Simulation summary

PBEsol predicts that orthorhombic intermetallic TiW (Cmmm) (uniaxial strain ε = -1.5% along [010]) has a lowest q = 0 optical phonon frequency ν_opt (minus sign if imaginary) of 153.0 1/cm.
PBEsol predicts that rammelsbergite (NiAs2) (Pnnm) (+2.4% uniaxial strain along [010]) has a lowest q = 0 optical phonon frequency ν_opt (minus sign if imaginary) of 116.0 1/cm.
PBEsol predicts that Zn2SeTe (P3m1) (at 6 GPa) has a lowest q = 0 optical phonon frequency ν_opt (minus sign if imaginary) of 35.70 1/cm.
PET-OMat-S (machine-learned potential) predicts that cubic barium silver antimonide Ba₂AgSb (Fm-3m) (+2.25% shear deformation between [110] and [001]) has a lowest q = 0 optical phonon frequency ν_opt (minus sign if imaginary) of 51.40 1/cm.
r2SCAN predicts that AuCu3-type ThSn₃ (under biaxial strain of -2% in the (001) plane) has a lowest q = 0 optical phonon frequency ν_opt (minus sign if imaginary) of 67.32 1/cm.
MACE-MPA-0 (machine-learned potential) predicts that tetragonal hafnium titanium vanadium oxide Hf₂TiVO₈ (P-42m) has a lowest q = 0 optical phonon frequency ν_opt (minus sign if imaginary) of -47.58 1/cm.
PBEsol gives FeCo2Ni (P4/mmm) a lowest q = 0 optical phonon frequency ν_opt (minus sign if imaginary) of 195.4 1/cm.
r2SCAN predicts that cubic Laves phase Au₂Pb (under biaxial strain of +2.4% in the (110) plane) has a lowest q = 0 optical phonon frequency ν_opt (minus sign if imaginary) of -25.51 1/cm.
PBE predicts that hexagonal yttrium silicide YSi₂ (P6/mmm) (under biaxial strain of +3% in the (0001) plane) has a lowest q = 0 optical phonon frequency ν_opt (minus sign if imaginary) of 150.3 1/cm.
LDA predicts that tetragonal ordered Sn₀.₅Ge₀.₂₅Si₀.₂₅ (P-4m2) has a lowest q = 0 optical phonon frequency ν_opt (minus sign if imaginary) of 56.00 1/cm.
r2SCAN gives orthorhombic potassium lead arsenide K₂PbAs₂ (Ibam) (with the lattice vectors of K₂GeAs₂) a lowest q = 0 optical phonon frequency ν_opt (minus sign if imaginary) of 55.09 1/cm.
PET-OMAD-S (machine-learned potential) predicts that cubic intermetallic LiCuAl₂ (Fm-3m) (with the lattice vectors of LiPdAl₂) has a lowest q = 0 optical phonon frequency ν_opt (minus sign if imaginary) of 165.1 1/cm.
PET-OMAD-S (machine-learned potential) predicts that tetragonal Ga5 N1 Sb4 (P4/mmm) has a lowest q = 0 optical phonon frequency ν_opt (minus sign if imaginary) of -194.1 1/cm.
PET-MAD-S 1.6 (machine-learned potential) predicts that orthorhombic Al1 In3 N3 Sb1 (Pmm2) has a lowest q = 0 optical phonon frequency ν_opt (minus sign if imaginary) of 74.61 1/cm.
PBE gives Mg2PCl (R3m) (-1.2% biaxial strain in the (0001) plane) a lowest q = 0 optical phonon frequency ν_opt (minus sign if imaginary) of 64.94 1/cm.
PBE+D3(BJ) gives CdHgSeTe (P3m1) (-0.5% uniaxial strain along [0001]) a lowest q = 0 optical phonon frequency ν_opt (minus sign if imaginary) of 17.38 1/cm.